{"formula": "MgSO4", "sg": "I41/amd", "case": "(110) surface, 11.6 Å film", "xc": "HISS", "electron affinity [eV]": 1.81}
{"formula": "1T-platinum(IV) selenide", "sg": "P-3m1", "case": "neutral O at an interstitial site (O_i), 27-atom cell", "xc": "r2SCAN+D3(BJ)-ATM", "density of electronic states g(E) within roughly 0.4 eV on either side of the Fermi level [states/eV per atom]": 0.139}
{"formula": "Mg2Zn3SSe4", "sg": "Cm", "xc": "PBEsol", "lowest zone-center optical phonon frequency (negative if imaginary) [cm⁻¹]": 46.14}
{"formula": "cubic perovskite caesium cadmium fluoride", "case": "Mg-on-Cd substitution (Mg_Cd), 1 in 7", "xc": "DD-RSH-CAM", "theoretical largest gap near EF [eV]": 8.898, "theoretical HOMO-LUMO energy gap ΔEHL [eV]": 8.898}